Calculated properties

r²SCAN predicts that Rb2PdF6 [Fm-3m] has a calculated minimum direct energy gap of 2.82 eV. r²SCAN gives Mg3WO6 [P21/c] a modulus of rigidity (G) of 89 GPa and a Young's modulus of elasticity of 225 GPa. r²SCAN predicts that orthorhombic neodymium sesquisulfide (remark: 4f levels left out) has a calculated band-gap energy of 0.88 eV. In experiments on Nd2S3 (phase not stated), the band gap is 2.65 eV. HSE06 gives RbMg4P3 [R-3m] a calculated band-gap energy of 1.88 eV. r²SCAN+rVV10 gives Si2Te [Cmcm] (temperature: 300, grain: 1) (remark: without scattering by electrons) a lattice thermal conductivity along the most conductive direction at 300 K (BTE, r2SCAN) of 25.36 W/mK, a mean κ_lat at 300 K with no phonon–isotope scattering (r2SCAN phonon BTE) of 16.05 W/mK, a r2SCAN-BTE κl ∥ a at 300 K of 25.36 W/mK, a κ_lat,b (300 K, BTE, r2SCAN) of 1.30 W/mK and a κL,c(300 K) from DFT (r2SCAN) + phonon BTE of 17.78 W/mK. HSE06 gives AlSiP3 [Pnma] a calculated minimum direct energy gap of 1.90 eV. r²SCAN+rVV10, harmonic gives BaAg4Te3 [P4/mmm] a lowest cell-doubling phonon frequency (r2SCAN, negative if imaginary) of 11 cm-1, a highest Γ-point phonon frequency without LO-TO splitting (r2SCAN) of 141 cm-1, a lowest zone-center optical phonon frequency from r2SCAN (imaginary modes shown as negative) of 20 cm-1, a ⟨ωph⟩ (r2SCAN) of 76 cm-1, a r2SCAN zero-point vibrational energy of 14.2 meV per atom and a high-to-low edge ratio of the lowest-lying vibrational band gap at the r2SCAN level (1 if no gap opens) of 1. r²SCAN+U gives CuFe2(PO4)3 [P-1] a net spin moment of 0.00 μB per atom. r²SCAN gives Ca3Al2GeAs [Imm2] a density of 3.13 g/cm³, an E_hull (compound itself excluded from the hull) of 119 meV per atom, a cohesive energy of the solid of 3.58 eV per atom and a density of states at the Fermi level of 0.52 per eV per atom. r²SCAN gives a (301) slab of skutterudite LaFe4As12 an E_surf of 1.19 J/m2. HSE06+D3 gives Ge5Te6 [Pm] a calculated band-gap energy of 0.00 eV. r²SCAN+U+rVV10 predicts that α-CuV2O6 [P-1] (remark: without scattering by spins) has a r2SCAN+U phonon thermal conductivity in the a direction at 300 K from Boltzmann transport theory of 7.44 W/mK, a lattice thermal conductivity along the b axis at 300 K (BTE, r2SCAN+U) of 5.78 W/mK, a lattice thermal conductivity along the c axis at 300 K (BTE, r2SCAN+U) of 4.82 W/mK, an average κL at 300 K without isotope scattering (r2SCAN+U, phonon BTE) of 5.63 W/mK and a phonon thermal conductivity at 300 K in the direction of best heat conduction, from r2SCAN+U with van der Waals interactions of 7.76 W/mK. r²SCAN predicts that VW [Pm-3m] has a bulk modulus of 259 GPa. Boltzmann equation in the hybrid HSE06 gives Y2MgTe4 [Fd-3m] (temperature: 300) an average κL at 300 K (HSE06, BTE) of 3.47 W/mK, a lattice thermal conductivity along the least conductive direction at 300 K (BTE, HSE06) of 3.47 W/mK, a lattice thermal conductivity anisotropy ratio κ_max/κ_min at 300 K (BTE, HSE06) of 1.00, an average phonon broadening relative to mode frequency at 300 K from the BTE with the HSE06 hybrid functional of 1.19 % and a κC/(κP + κC) at 300 K (phonon BTE, HSE06) of 3.47 %. rev-vdW-DF2 predicts that MgAl2SiN4 [Pmn21] has a density of 3.17 g/cm³ and an E_hull (compound itself excluded from the hull) of 3 meV per atom. r²SCAN gives BaLa2O4 [Pnma] a r2SCAN electronic dielectric constant of 4.25. HSE06 with spin-orbit coupling where it matters, averaged at 300 K, over all directions gives Al5As3Se3 [Pmm2] (carriers: holes) a HSE06 mean hole effective mass mh* of 1.06 m₀. r²SCAN predicts that defect chalcopyrite cadmium gallium selenide has a density of 5.16 g/cm³, an E_hull (compound itself excluded from the hull) of -19 meV per atom and a cohesive energy of the solid of 3.16 eV per atom. Experiment gives it a density of 5.32 g/cm³ (defect chalcopyrite). LDA gives Sr3Ag4Ga4 [Immm] a bulk modulus of 56 GPa. Boltzmann equation in the hybrid HSE06, with S's mass set to 79 gives ordered BeSe0.5S0.5 [P-4m2] (temperature: 300, mass of: S, mass: 79.0) a direction-averaged lattice thermal conductivity κ_lat at 300 K from the HSE06 phonon BTE with one element's atomic mass altered of 117.54 W/mK, a κL along the highest-κL direction with one element's mass modified (BTE, HSE06, 300 K) of 119.68 W/mK, a HSE06 Boltzmann-transport lattice thermal conductivity κl along the poorest-conducting direction at 300 K after mass substitution on one element of 113.25 W/mK, a κph along the most conductive direction divided by κph along the least conductive at 300 K (Peierls–Boltzmann equation, HSE06, one element's mass artificially changed) of 1.06, an isotopically pure κ_lat at 300 K (orientational average, phonon BTE, HSE06, mass substitution on one element) of 228.55 W/mK and an average fractional linewidth Γ/ω at T = 300 K from the HSE06 phonon BTE with a fictitious mass for one atomic species of 0.19 %. HSE06 predicts that Na2Ni3O5 [P-1] has a ΔHf of -1.32 eV per atom. HSE06 gives AgCuAl2Te2Se2 [C2] a calculated band-gap energy of 1.90 eV. r²SCAN predicts that Ca4Cd3Pb [I4/mmm] has an intermediate principal plasma energy normalized to the largest of 0.82, a fraction of incident solar radiation absorbed by a flat surface of 34 %, a T_vis (daylight, 10 nm thick film) of 38 %, a LSPR quality factor −ε′/ε″ (λ = 800 nm) of 0.93, a reflectance R at λ = 800 nm of 71 % and a polarization-dependent reflectance difference (800 nm) of 13 points. r²SCAN+rVV10 gives CuGeAsTe [R3m] a density of 5.81 g/cm³, an E_hull (compound itself excluded from the hull) of 50 meV per atom, a cohesive energy of the solid of 3.48 eV per atom and a density of states at the Fermi level of 0.25 per eV per atom. DD-RSH-CAM with spin-orbit coupling predicts that RbLaSi(CN2)4 [I-4] has a calculated band-gap energy of 7.55 eV. r²SCAN+rVV10 gives Mg2ZnO3 [P-3m1] a bulk modulus of 178 GPa. PBEsol gives antiperovskite Ni3ZnC a ΔHf of -0.09 eV per atom. HSE06 predicts that ordered BeGeAs1.5P0.5 [C2] has an average volume per atom of 19.1 Å³/atom. HSE06, intrinsic part, bands filled at 300 K predicts that TaCuSi [Pnma] has a spin Hall conductivity (HSE06) of -1448 ħ/e S/cm and a collinear spin Hall conductivity from HSE06 with spins parallel to the spin current of 243 ħ/e S/cm. r²SCAN gives a (121) slab of orthorhombic samarium orthoaluminate (remark: 4f levels left out) an E_vac − E_VBM of 6.68 eV. r²SCAN gives AuSi [Pnma] a net spin moment of 0.00 μB per atom. HSE06+D3 predicts that Cu2CdSnSeS3 [Cm] has a calculated band-gap energy of 1.16 eV.